Tl2Ag2TiTe4 in P42/mcm, neutral Ag vacancy, Ag-rich by r²SCAN => formation energy E_f 0.74 eV
TiSi2N4 in P63/mmc, neutral N vacancy, N-rich by r²SCAN => formation energy E_f 1.90 eV
Lu7HfW11SbO48 in P1, no. 1, neutral v_O center, O-rich growth conditions by r²SCAN => formation energy E_f 1.67 eV
Sr2GeNbO6 in Fm-3m, no. 225, neutral v_O center, O-rich growth conditions by r²SCAN => formation energy E_f 4.73 eV
Zr3BN in Cmcm, no. 63, neutral v_N center, N-rich growth conditions by r²SCAN => formation energy E_f 4.69 eV
quaternary Heusler MnCoRhSn, neutral v_Co center, Co-rich growth conditions by r²SCAN => formation energy E_f 0.41 eV
TiAl4C4 in P-3m1, neutral Al vacancy, Al-rich by r²SCAN => formation energy E_f 3.13 eV
TlAgCd2Se4 in Pmn21, no. 31, neutral v_Ag center, Ag-rich growth conditions by r2SCAN+rVV10 => formation energy E_f 0.93 eV
Sc2Mo3O12 in P2/c, no. 13, neutral v_Mo center, Mo-rich growth conditions by r²SCAN => formation energy E_f 11.82 eV
LiLa3Mg2Ag3As6 in R3, neutral La vacancy, La-rich by r²SCAN => formation energy E_f 6.67 eV
Ni13Pd4PtIn6N4 in Pmm2, no. 25, neutral v_N center, N-rich growth conditions by r²SCAN => formation energy E_f 0.41 eV
Sc3MoO6 in Ia-3, neutral Mo vacancy, Mo-rich by r2SCAN+U => formation energy E_f 3.66 eV
Heusler Pd2MnAl in Fm-3m, neutral Mn vacancy, Mn-rich by r²SCAN => formation energy E_f 1.34 eV
Pd8Zn2Se in P4/mmm, no. 123, neutral v_Se center, Se-rich growth conditions by r²SCAN => formation energy E_f 2.60 eV
SrLa2W2ReN9 in P-1, no. 2, neutral v_N center, N-rich growth conditions by r²SCAN => formation energy E_f 2.13 eV
Gd2VO2Se2 in C2/m, no. 12, neutral Va_V center, V-rich growth conditions by r²SCAN => formation energy E_f 1.68 eV
calcite-type GaBO3 in R-3c, no. 167, neutral v_O center, O-rich growth conditions by r²SCAN => formation energy E_f 6.39 eV
Na4Ag2FeCl8 in I4/mmm, no. 139, neutral v_Ag center, Ag-rich growth conditions by r2SCAN+rVV10 => formation energy E_f -0.31 eV
β-NiC2O4, neutral v_Ni center, Ni-rich growth conditions by r2SCAN+U => formation energy E_f 3.68 eV
MgNb2O4 in Pnnm, no. 58, neutral v_Nb center, Nb-rich growth conditions by r²SCAN => formation energy E_f 3.68 eV
spinel Y2CdS4 in Fd-3m, neutral S vacancy, S-rich by r²SCAN => formation energy E_f 3.86 eV
A15 Nb3Ge, neutral v_Nb center, Nb-rich growth conditions by r²SCAN => formation energy E_f 1.77 eV
KInSe in Cmcm, no. 63, neutral v_Se center, Se-rich growth conditions by r2SCAN+rVV10 => formation energy E_f 3.11 eV
OsTeS in P213, neutral Te vacancy, Te-rich by r2SCAN+rVV10 => formation energy E_f 4.71 eV